According to GGA-PBEsol, YGa₃InN₅ [Imm2, No. 44] has a volume of 11.1 Å³ per atom.